Simulation summary

According to r2SCAN meta-GGA, an Al vacancy in the near-interface region of SiO₂ on polar-face Al₀.₂₅Ga₀.₇₅N (3.9 Å into the Al0.25Ga0.75N from interface 2, the N face, (000-1), of Al0.25Ga0.75N against SiO2, at a site bonded to 4 N) (remark: one site in one model; one charge is only metastable; the defect moves or rebonds away from this site; not converged with the cell's size; the same calculation in HSE06 missed its lab check) has a thermodynamic charge transition level ε(+4/+3) referenced to the Al₀.₂₅Ga₀.₇₅N valence band maximum of -0.54 eV.